Calculated properties

* BF2 (P2_1/c, no. 14): r2SCAN+D3(BJ) calculated density 2.096 g/cm^3, average distance from each atom to its closest neighbor 1.322 Å, angle β between the conventional lattice vectors a and c 125.3 degrees, shortest F–neighbor distance in the first coordination shell 1.319 Å, longest F bond length in the first coordination shell 1.328 Å; vs experiment: density = 1.92 g/cm³ (monoclinic, calculated from unit cell)
* AlFeRuHf (F-43m, no. 216): r2SCAN calculated density 10.41 g/cm^3, average distance from each atom to its closest neighbor 2.658 Å, unit-cell parameter a 6.138 Å, ⟨d⟩ from the Fe site to its 8 NNs 2.658 Å
* Ga6N2P3As (P3m1, no. 156): r2SCAN calculated density 4.840 g/cm^3, average distance from each atom to its closest neighbor 2.164 Å, unit-cell parameter a 3.664 Å, c lattice constant 18.13 Å, mean first-shell distance at the Ga site 2.233 Å
* GaIn3P2Sb2 (C2/m, no. 12): r2SCAN calculated density 6.391 g/cm^3, average distance from each atom to its closest neighbor 2.737 Å, unit-cell parameter a 13.65 Å, unit-cell parameter b 3.911 Å, c lattice constant 7.206 Å, angle β between the conventional lattice vectors a and c 103.5 degrees
* Cu2NaPSe3S (Cm, no. 8): HSE06 calculated density 4.290 g/cm^3, average distance from each atom to its closest neighbor 2.270 Å, unit-cell parameter a 8.680 Å, unit-cell parameter b 8.494 Å, c lattice constant 6.367 Å, angle β between the conventional lattice vectors a and c 132.1 degrees
* In2Tl3Cl2Br3 (Cm, no. 8): r2SCAN calculated density 5.432 g/cm^3, average distance from each atom to its closest neighbor 3.235 Å, unit-cell parameter a 15.40 Å, unit-cell parameter b 4.649 Å, c lattice constant 11.30 Å, angle β between the conventional lattice vectors a and c 119.4 degrees
* BiLiRb2Cl6 (Fm-3m, no. 225): HSE06 calculated density 3.401 g/cm^3, average distance from each atom to its closest neighbor 2.819 Å, unit-cell parameter a 10.54 Å, ⟨d⟩ from the Bi site to its 6 NNs 2.693 Å
* HfSnO4 (P-421m), 2 + 2 superlattice: r2SCAN calculated density 8.126 g/cm^3, average distance from each atom to its closest neighbor 2.065 Å, unit-cell parameter a 4.792 Å, c lattice constant 6.427 Å, mean nearest-neighbour (NN) distance of tin for a coordination number of 6 2.074 Å, mean nearest-neighbour (NN) distance of hafnium for a coordination number of 6 2.079 Å
* Li4Co (I4/m): r2SCAN calculated density 1.805 g/cm^3, average distance from each atom to its closest neighbor 2.611 Å, unit-cell parameter a 7.816 Å, c lattice constant 2.611 Å, ⟨d⟩ from the Li site to its 2 NNs 2.611 Å
* MoV2N3 (R32, no. 155): r2SCAN calculated density 7.353 g/cm^3, average distance from each atom to its closest neighbor 2.076 Å, unit-cell parameter a 4.818 Å, c lattice constant 8.083 Å, ⟨d⟩ from the V site to its 6 NNs 2.092 Å
* RbKCs2Te2 (P-4m2, no. 115): r2SCAN calculated density 3.249 g/cm^3, average distance from each atom to its closest neighbor 3.762 Å, mean nearest-neighbour (NN) distance of rubidium for a coordination number of 4 3.793 Å, mean nearest-neighbour (NN) distance of potassium for a coordination number of 4 3.747 Å
* Al2Mo3TaTi4 (P4mm, no. 99): r2SCAN calculated density 7.331 g/cm^3, average distance from each atom to its closest neighbor 2.727 Å, unit-cell parameter a 3.257 Å, c lattice constant 15.25 Å, mean first-shell distance at the Mo site 2.811 Å
* Ga2ZrHf5N2 (Amm2, no. 38): r2SCAN calculated density 11.62 g/cm^3, average distance from each atom to its closest neighbor 2.355 Å, unit-cell parameter a 8.751 Å, unit-cell parameter b 3.350 Å, c lattice constant 11.23 Å, ⟨d⟩ from the Hf site to its 2 NNs 2.246 Å
* SrAsPN4 (Cc, no. 9): r2SCAN calculated density 4.436 g/cm^3, average distance from each atom to its closest neighbor 1.803 Å, unit-cell parameter a 7.181 Å, unit-cell parameter b 12.23 Å, c lattice constant 5.423 Å, angle β between the conventional lattice vectors a and c 128.3 degrees
* CuAu-ordered Ga2AsP (P-4m2, no. 115), (1,1) superlattice: r2SCAN calculated density 4.747 g/cm^3, average distance from each atom to its closest neighbor 2.393 Å, unit-cell parameter a 3.929 Å, c lattice constant 5.559 Å, mean nearest-neighbour (NN) distance of phosphorus for a coordination number of 4 2.379 Å, mean nearest-neighbour (NN) distance of arsenic for a coordination number of 4 2.434 Å
* SnCuPtZr (F-43m, no. 216): r2SCAN calculated density 11.16 g/cm^3, average distance from each atom to its closest neighbor 2.829 Å, unit-cell parameter a 6.534 Å, ⟨d⟩ from the Pt site to its 8 NNs 2.829 Å
* YLa2Cl3 (C2/m, no. 12): rVV10 calculated density 4.272 g/cm^3, average distance from each atom to its closest neighbor 2.786 Å, unit-cell parameter a 6.805 Å, unit-cell parameter b 11.69 Å, c lattice constant 9.430 Å, angle β between the conventional lattice vectors a and c 101.3 degrees
* Au3Ga2B (Pmm2): r2SCAN calculated density 12.56 g/cm^3, average distance from each atom to its closest neighbor 2.511 Å, unit-cell parameter a 2.768 Å, unit-cell parameter b 3.444 Å, c lattice constant 10.28 Å, mean first-shell distance at the Au site 2.772 Å
* ZrRu2Ge (P4/mmm): r2SCAN calculated density 9.958 g/cm^3, average distance from each atom to its closest neighbor 2.709 Å, unit-cell parameter a 4.327 Å, c lattice constant 3.260 Å, ⟨d⟩ from the Zr site to its 8 NNs 2.709 Å
* PtSc3Y3Si2 (P-62m, no. 189): PBEsol calculated density 5.485 g/cm^3, average distance from each atom to its closest neighbor 2.878 Å, unit-cell parameter a 7.392 Å, c lattice constant 4.176 Å, ⟨d⟩ from the Pt site to its 9 NNs 2.863 Å
* Li7Ni (Fm-3m, no. 225): r2SCAN calculated density 1.367 g/cm^3, average distance from each atom to its closest neighbor 2.846 Å, unit-cell parameter a 8.049 Å, ⟨d⟩ from the Li site to its 12 NNs 2.846 Å
* Mo3W3Ag2O16 (C2, no. 5): r2SCAN calculated density 7.772 g/cm^3, average distance from each atom to its closest neighbor 1.895 Å, unit-cell parameter a 9.546 Å, unit-cell parameter b 11.59 Å, c lattice constant 6.931 Å, angle β between the conventional lattice vectors a and c 133.1 degrees
* PdPtGeSi (Pmn2_1, no. 31): r2SCAN calculated density 10.68 g/cm^3, average distance from each atom to its closest neighbor 2.448 Å, unit-cell parameter a 3.577 Å, unit-cell parameter b 5.739 Å, c lattice constant 6.092 Å, ⟨d⟩ from the Pd site to its 10 NNs 2.714 Å
* SnCu2Ti (I4/mmm, no. 139): PBEsol calculated density 8.139 g/cm^3, average distance from each atom to its closest neighbor 2.722 Å, unit-cell parameter a 4.071 Å, c lattice constant 7.229 Å, ⟨d⟩ from the Cu site to its 12 NNs 2.774 Å